r²SCAN run on orthorhombic FLa₅N₄ in Immm, #71, (105) surface finished: work function = 2.26 eV
r2SCAN+rVV10 run on Ta7Ru6B8 in P6/m, (11-20) surface finished: work function = 4.80 eV
r²SCAN run on β-tantalum in P4₂/mnm, #136, (310) surface finished: work function = 4.07 eV; vs expt.: Ta (Im-3m): work function = 4.2 eV (approximate value)
LDA run on hexagonal intermetallic Ti₅Sn₃ in P6₃/mcm, #193, (112̄2) surface finished: work function = 4.25 eV
r²SCAN run on trigonal lanthanum hafnium nitride LaHf₂N₃ in P3̄m1, #164, (101̄3) surface finished: work function = 2.14 eV
r2SCAN+rVV10 run on triclinic silver tin selenide Ag₄SnSe₅ in P1̄, #2, (010) surface finished: work function = 5.26 eV
r²SCAN run on hexagonal intermetallic LiIrGa in P6₃/mmc, #194, (112̄2) surface finished: work function = 3.68 eV
r2SCAN+rVV10 run on orthorhombic tantalum ruthenium boride TaRuB in Pmma, #51, (201) surface finished: work function = 4.70 eV